Computed values

We ran HSE06 on r2SCAN geometries on an O atom (bonded to 2 In, 1 Ga and 1 Zn at 1.89 to 2.28 Å) in a-InGaZnO (In:Ga:Zn = 3:2:1) (defect-free, quenched sample 5) (remark: such values missed their lab check; a learned potential made the glass) and found that its ¹⁷O QCC (C_Q) is -2.65 MHz.
We ran r²SCAN on Co solute atom at the Σ3 (112) symmetric tilt grain boundary about [1-10] in fcc Rh (most stable site, one solute atom per 0.71 nm²) and found that its shortest Co-Rh distance from the solute is 2.55 Å, its Bader charge of the cobalt solute is 0.46 e, its magnetic moment of the Co solute (Hirshfeld) is 2.17 μB and its Voronoi volume of the Co solute is 13.3 Å³.